Calculated properties

| compound | space group | system | theory | remark | mean electron effective mass [electron masses] |
|---|---|---|---|---|---|
| Rb3HI2 | P4/mmm | - | r2SCAN+D3(BJ) | doubtful | 0.76 |
| GeHfO3 | Amm2 | - | GGA-PBE | - | 0.57 |
| HfSiC2 | P63mc | - | GGA-PBE | - | 0.53 |
| germanium disulfide (GeS2) | Ibam | +2.4% equibiaxial strain in (001) | rVV10 | - | 0.64 |
| rocksalt barium selenide | Fm-3m | 1 GPa | r²SCAN | - | 0.40 |
| Cd2Zn3S3Se2 | R3m | - | GGA-PBE | - | 0.11 |
| CdHfSi2O7 | C2 | -1.6% equibiaxial strain in (100) | GGA-PBEsol | - | 0.47 |
| BST50 (BaSrTi2O6) | Pmm2 | - | GGA-PBEsol | - | 0.64 |
| Sc2TaVO8 | I-4 | - | r²SCAN | - | 3.41 |
| ordered Sc0.6Ga0.4N | R-3m | - | GGA-PBE | - | 0.32 |
| SiGe | Pm | - | optB86b-vdW | doubtful: the gap is so narrow that the bands may be inverted | 0.39 |
| monoclinic zirconia | P21/c | - | GGA-PBEsol | - | 1.63 |